First-principles data

Compound	Method	Bond dissociation enthalpy (BDE) at 298 K [kJ/mol]	ΔS_rxn at 298 K and 1 bar [J/(mol K)]
gas-phase reaction ZnI2 → ZnI + I	PBE0-D3(BJ)	303.1	136